* As3BiSb2Sc6 (C2/m, no. 12): DFT-PBEsol density of states within about 0.4 eV of the Fermi level 0.250 states/eV per atom